First-principles data

We ran DFT-HSE06 on a Si vacancy near the interface of SiO2 on Si(001) (model 3) (3.3 Å into the Si from interface 2, at a site bonded to 4 Si) (remark: one site in one model; the defect moves or rebonds away from this site; a nearby site is lower; a lower state of another sort isn't counted; this method missed its lab check) and found that its trap energy ET − EV for the +1/-2 transition, referenced to the Si valence band is 0.94 eV, its (+1/-2) charge transition level below the CBM of Si is 0.19 eV, its ε(+1/-2) − E_VBM, a-SiO₂ is 5.09 eV and its Ec − E(+1/-2), amorphous SiO₂ is 2.38 eV.

We ran TASK on an O vacancy near the interface of a HfO₂ and SiO₂ bilayer on Si(110), HfO₂ outermost (in HfO₂ (amorphous), distance 2.9 Å to the first SiO₂–HfO₂ boundary, interface 2, site with 4-fold hafnium coordination) (remark: one site in one model; one charge is only metastable; the glass itself may hold the carrier; the defect moves or rebonds away from this site; a nearby site is lower; a lower state of another sort isn't counted; a lower structure may be missing; the same calculation in HSE06 missed its lab check) and found that its trap energy ET − EV for the +2/0 transition, referenced to the Si valence band is 1.94 eV.